Computed values

harmonic transition-state theory on r2SCAN+rVV10//rev-vdW-DF2 predicts that BHF* → BH* + F* on Mo(110) (remark: the same calculation in rev-vdW-DF2 missed its lab check on barriers) has a log10 of the forward rate constant in s⁻¹ (200 °C) of 0.4, a log10 of the forward rate constant in s⁻¹ (300 °C) of 2.5, a log10 of the forward rate constant in s⁻¹ (400 °C) of 4.0 and a log10 of the backward rate constant in s⁻¹ (300 °C, per site at unit coverages) of 2.6.